Computed values

We ran r2SCAN+rVV10 on CaH4As2O8 in P-1 and found that its shear modulus of elasticity is 27 GPa and its Young's modulus is 67 GPa.